formula, system, method, remark, binding energy (positive if bound) relative to 2 separate atoms of interstitial H 3.9 Å into the amorphous SiO2 (Fermi level at mid-gap of GaN) [eV]
V_O–2H complex near the interface of SiO2 on the polar GaN faces, "1.4 Å into amorphous SiO2 from interface 2 (N face, (000-1), of GaN)", DFT (r2SCAN), one site in one model; includes a wider rearrangement of the stack; not checked against measurements, -2.31